At the DFT-r2SCAN level, tetragonal zirconium hafnium copper nitride ZrHf2CuN [P4/mmm] shows a min. optical phonon freq. at Γ (imag. as negative) of 85.74 1/cm.

At the DFT-r2SCAN level, tetragonal Cd2SiS4 [I-42m] (+3% uniaxial strain along [100], other dimensions held) shows a min. optical phonon freq. at Γ (imag. as negative) of 61.21 1/cm, a ⟨ε∞⟩ of 4.805 and a mean long-wavelength refractive index of 2.192.

According to DFT-r2SCAN, rhombohedral tin indium nitride Sn2InN [R3m] has a min. optical phonon freq. at Γ (imag. as negative) of -48.51 1/cm.

According to DFT-r2SCAN, tetragonal silver aluminum tin sulfide AgAlSnS4 [I-4] (-0.8% biaxial strain in the (001) plane) has a min. optical phonon freq. at Γ (imag. as negative) of 57.85 1/cm, a ⟨ε∞⟩ of 5.643, a mean long-wavelength refractive index of 2.376 and a Δn (ne − no) of -0.025.

At the PET-MAD-S 1.6 (machine-learned potential) level, orthorhombic Bi2O2S (bismuth oxysulfide) [Pnnm] (-0.5% uniaxial strain along [001]) shows a min. optical phonon freq. at Γ (imag. as negative) of 16.17 1/cm.

At the DFT-HSE06 level, tetragonal intermetallic Ti2Ta5Nb [I4/mmm] shows a min. optical phonon freq. at Γ (imag. as negative) of -67.60 1/cm.

At the Stillinger-Weber (force field) level, tetragonal CdZn2SeTe2 [I-4m2] shows a min. optical phonon freq. at Γ (imag. as negative) of 70.75 1/cm.

According to PET-MAD-S 1.6 (machine-learned potential), tetragonal cesium strontium fluoride Cs2SrF4 [I4/mmm] (at 2 GPa) has a min. optical phonon freq. at Γ (imag. as negative) of 44.05 1/cm.

According to PET-MAD-S 1.6 (machine-learned potential), rhombohedral LaYSiSe [R3m] has a min. optical phonon freq. at Γ (imag. as negative) of 95.64 1/cm.

At the EAM (force field) level, tetragonal intermetallic TaFePtPd [I-4m2] (+2% biaxial strain in the (001) plane) (remark: doubtful: it relaxed to a cell whose proportions differ from the given one's by over 8%) shows a min. optical phonon freq. at Γ (imag. as negative) of 128.4 1/cm.

At the MACE-MPA-0 (machine-learned potential) level, trigonal calcium cobalt oxide CaCo2O6 [P-31m] (remark: doubtful: it relaxed to a cell whose proportions differ from the given one's by over 8%) shows a min. optical phonon freq. at Γ (imag. as negative) of 124.3 1/cm.

According to GFN1-xTB (tight binding), trigonal indium gallium aluminum nitride In3Ga2AlN6 [P3m1] has a min. optical phonon freq. at Γ (imag. as negative) of 39.86 1/cm.

According to DFT (LDA), rhombohedral lead tin telluride PbSnTe2 [R3m] has a min. optical phonon freq. at Γ (imag. as negative) of 50.10 1/cm.

According to SevenNet-0 (machine-learned potential), Gd3AlC [Pm-3m] (-3.6% biaxial strain in the (001) plane, other dimensions held) has a min. optical phonon freq. at Γ (imag. as negative) of 46.98 1/cm.

At the MACE-MPA-0 (machine-learned potential) level, hexagonal barium palladium gold phosphide Ba2PdAuP2 [P-6m2] (at 2 GPa) shows a min. optical phonon freq. at Γ (imag. as negative) of 63.95 1/cm.

At the DFT-PBEsol level, hexagonal intermetallic Y3CuAl5 [P-62m] shows a min. optical phonon freq. at Γ (imag. as negative) of 121.5 1/cm, a phonon resistivity ρph perpendicular to c at T = 300 K of 35.04 μΩ-cm, a phonon-limited resistivity along the c axis at 300 K of 45.99 μΩ-cm, an electron-phonon coupling constant λ of 0.389 and an electron MFP at 300 K of 5.821 nm.

At the DFT-PBEsol level, tetragonal intermetallic Ca2PtPd [P4/mmm] shows a min. optical phonon freq. at Γ (imag. as negative) of 71.82 1/cm, a phonon resistivity ρph perpendicular to c at T = 300 K of 10.76 μΩ-cm, a phonon-limited resistivity along the c axis at 300 K of 4.453 μΩ-cm, an electron-phonon coupling constant λ of 0.129 and an electron MFP at 300 K of 26.62 nm.

At the DFT-HSE06 level, hexagonal intermetallic BaAuSn [P6_3/mmc] shows a min. optical phonon freq. at Γ (imag. as negative) of 30.66 1/cm.

At the DFT-PBEsol level, tetragonal cesium sodium lithium selenide CsNaLi2Se2 [P4mm] shows a min. optical phonon freq. at Γ (imag. as negative) of 61.75 1/cm, a ⟨ε∞⟩ of 4.332, a lattice thermal conductivity at 300 K, averaged over x, y and z of 1.402 W/m·K, a lattice contribution to the thermal conductivity normal to the c axis at 300 K of 1.784 W/m·K, a c-axis phonon thermal conductivity κph at T = 300 K of 0.638 W/m·K and a κl,avg (300 K, no isotope scattering) of 1.414 W/m·K.

According to MACE-MPA-0 (machine-learned potential), NbTi3N4 [Pmmm] has a min. optical phonon freq. at Γ (imag. as negative) of 119.7 1/cm.

At the SevenNet-0 (machine-learned potential) level, SrYCd4 [I-4m2] (on the lattice of SrYGa4) shows a min. optical phonon freq. at Γ (imag. as negative) of -82.89 1/cm.

At the DFT-PBEsol level, defect chalcopyrite zinc gallium telluride shows a min. optical phonon freq. at Γ (imag. as negative) of 57.30 1/cm, a lattice thermal conductivity at 300 K, averaged over x, y and z of 3.866 W/m·K, a lattice contribution to the thermal conductivity normal to the c axis at 300 K of 3.663 W/m·K, a c-axis phonon thermal conductivity κph at T = 300 K of 4.274 W/m·K and a κl,avg (300 K, no isotope scattering) of 3.948 W/m·K.

At the DFT-PBEsol level, CdBe4S2Se3 [Imm2] (+1.5% uniaxial strain along [010]) shows a min. optical phonon freq. at Γ (imag. as negative) of 49.43 1/cm, a ⟨ε∞⟩ of 6.237 and a mean long-wavelength refractive index of 2.498.

According to PBEsol+D3(BJ)-ATM, CsAgMgTe2 [I-4m2] (+3% uniaxial strain along [100]) has a min. optical phonon freq. at Γ (imag. as negative) of 48.51 1/cm, a ⟨ε∞⟩ of 6.636 and a mean long-wavelength refractive index of 2.576.